First-principles data

We ran rev-vdW-DF2 on ZnMe2 adsorbed on bare CoSi2(111), ending in a Si-Co-Si trilayer (coverage 0.91 per nm², reacted: split into ZnCH3 (on Co) and CH3 (on Si), 1 Zn-C bond opened) (remark: not checked against measurements; other products may be lower) and found that its reactive adsorption energy from the gas (negative if exothermic) is -2.07 eV.

We ran HSE06 on r2SCAN geometries on a Ga atom (neighbours O at 1.87, 1.90, 1.91, 2.01 and 2.02 Å; nearest metal Ga at 2.87 Å; 5.08 Å from the defect) at an O vacancy (charge +1; the missing O was bonded to 1 In, 2 Ga and 1 Zn; nearest metals Ga at 1.8 Å, Zn at 2.3 Å, Ga at 2.4 Å, In at 2.5 Å and Ga at 3.6 Å) in amorphous 1:2:1 indium-gallium-zinc oxide (remark: a learned potential made the glass; this form is never the stable one in HSE06) and found that its net s spin on the atom (in its PAW sphere) is 0.003 electrons, its net p spin on the atom (in its PAW sphere) is 0.002 electrons and its net d spin on the atom (in its PAW sphere) is 0.001 electrons.

We ran RPBE//r2SCAN+rVV10 on the etch step (*Si)(*SiH)2SiCl + H2O(g) → (*Si)(*SiH)SiCl(OH) + *SiH2 (H2O breaking the Si-Si chain bond) on Si(110):H (1 H per top Si) (simulation box with 1.25 nm² in-plane area) (remark: not checked against measurements) and found that its adsorption energy before reaction (negative if bound) is 0.00 eV and its reaction energy (from the separated reactants to the product) is 1.20 eV.

When polar orthorhombic ZrO₂ whose cation sites are 6.25% Al and 3.12% Ce, with 1.56% of the O sites vacant to compensate (zero stress, one Zr₂₉Al₂CeO₆₃ special quasirandom structure (SQS)) is calculated with r2SCAN+rVV10 (remark: not checked against measurements), the Hill bulk modulus is 200 GPa and the Hill shear modulus is 93 GPa.

We ran DD-RSH-CAM on a phosphorus dopant on a tungsten site in 2H-WS₂ (P6₃/mmc) (remark: a charge may not be stable; a further charge may be stable; this method missed its lab check) and found that its lowest stable charge is -1 e.

When the etch step (*Cl)2(*OH)3InCl → the surface without it + InCl3(g) (InCl3 leaving; once the site has reacted with 3 HCl) on clean amorphous InGaZnO₄ surface (periodic surface cell, 1.16 nm² in area) is calculated with ωB97M-V//r2SCAN+rVV10 (remark: not checked against measurements; one patch of a glass that a learned potential made), the reaction energy (to the separated products) is 2.36 eV.

We ran r2SCAN ΔSCF on r2SCAN+rVV10 geometries on a C atom (bonded to 3 H and C) of intact adsorbed RuCpEt(CO)2 on clean (0001) surface of ruthenium (coverage 0.99 × 10¹⁴ cm⁻²) (remark: not checked against measurements; at best metastable, as a reacted form is lower; the hole is probably overscreened in this small cell; a charge-transfer final state, so the main line may lie higher) and found that its core-level C 1s binding-energy shift (relative to C bonded to 3 H and C in gaseous RuCpEt(CO)2, after adding the adsorbate-free surface's work function) is -0.55 eV and its final-state (screening) part of the C 1s shift (relative to C bonded to 3 H and C in gaseous RuCpEt(CO)2, after adding the adsorbate-free surface's work function) is -1.53 eV.

We ran a collision-limit estimate on r2SCAN-D4//PBE0-D3(BJ) with Lindemann falloff on the gas-phase reaction AlH2(EtCp) → AlH(EtCp) + H (remark: not checked against measurements) and found that its log10 of an upper bound on the rate constant in s⁻¹ (300 °C, in 100 Pa of N2) is -12.5.